Simulation summary

Zn2SnO4 (P4122) with F on 1.56% of the O sites (7.7×10²⁰ cm⁻³), periodic array of neutral dopants, site beside 3 Zn and 1 Sn, at the undoped r2SCAN lattice, site symmetry 1, no spin-orbit coupling | DFT (r2SCAN) (remark: not checked against measurements) | calculated undoped band-gap energy E_g0 2.006 eV
GaN, layered hexagonal, buckling suppressed by constraint, cation-site dopants Zn (16.7%) and Zr (16.7%), on a wurtzite-phase (0001) template at -2% epitaxial strain, single quasirandom Ga32Zn8Zr8N48 supercell | DFT (r2SCAN) (remark: not checked against measurements) | a 3.208 angstrom | unit-cell parameter c 5.334 angstrom